Computed values

crystal; space group; theory; result
Sr₂Pd₅Si₃; Ibam; DFT (r2SCAN); "number of electrons in occupied 4d states per Pd atom 9.4; DOS-weighted average of E − EF over occupied Pd 4d states -3.55 eV; number of electrons in occupied 3p states per Si atom 3.0; DOS-weighted average of E − EF over occupied Si 3p states -3.35 eV"
LaRhAuAl₂; P4/nmm; DFT (r2SCAN); "free-carrier plasma energy without interband screening 3.82 eV; smallest principal value of unscreened ħω_p 3.18 eV; energy of the lowest plasmon mode 13.27 eV; plasmonic quality factor −ε1/ε2 at 633 nm 0.13; solar-weighted absorptance of an optically thick sample 41 %; fraction of daylight transmitted by a 10-nm-thick film 27 %"